Calculated properties

With HSE06, we obtain for Ga2CuAuTe3Se [Cm] a volume per atom of 27 Å3/atom. Calculations on Mg3ZrCu4 [Im-3m] with PBEsol yield a volume per atom of 16 Å3/atom. With MACE-MPA-0 (machine-learned potential), we obtain for Ge2ZrTiO8 [Imm2] a volume per atom of 11 Å3/atom. With PET-MAD-S 1.6 (machine-learned potential), we obtain for Fr2KSbH2F4 [I4/mmm] a volume per atom of 22 Å3/atom.